First-principles data

We ran DFT (r2SCAN) on tetragonal cesium silver iodide Cs₃Ag₂I in #123 (under uniaxial strain of +3% in the [100] direction) and found that its computed band gap is 0.5 eV.
When Sn5Se6 in R-3m (-1% biaxial strain in the (0001) plane) is calculated with rev-vdW-DF2, the computed band gap is 0.0 eV.
When tetragonal lanthanum lutetium aluminum oxide LaLuAl₂O₆ in #123 is calculated with DFT (r2SCAN), the computed band gap is 3.7 eV.
When monoclinic aluminium niobate (under uniaxial strain of +1.5% in the [010] direction) is calculated with hybrid DFT (HSE06), the computed band gap is 5.2 eV.
We ran hybrid DFT (HSE06) on Ni3Co in P63/mmc and found that its computed band gap is 0.0 eV.
When In4Co in Ibam is calculated with hybrid DFT (HSE06), the computed band gap is 0.0 eV.
We ran DFT (LDA) on triclinic C₄H₅N₃O₅ in #2 (under biaxial strain of -3.6% in the (001) plane, other dimensions fixed) and found that its computed band gap is 2.5 eV.
When orthorhombic cesium potassium palladium hydride Cs₃KPd₂H₄ in #38 (using the Cs₃RbPd₂H₄ cell parameters) is calculated with vdW-DF3-opt1, the computed band gap is 1.1 eV.